DFT results

| Formula | Case | Functional | Remark | Shortest bond from adsorbate O to surface Hf [Å] | Shortest bond from adsorbate C to surface O [Å] | Largest change in C-O bond length on adsorption [Å] | Largest change in W-C bond length on adsorption [Å] |
|---|---|---|---|---|---|---|---|
| W(CO)6 adsorbate on a bare m-HfO2(001) slab | associative (non-dissociative) adsorption at 0.95 nm⁻² | r2SCAN+rVV10 | the surface is metastable, as it has a lower form; a bond of the surface opens | 2.09 | 1.27 | 0.227 | 0.135 |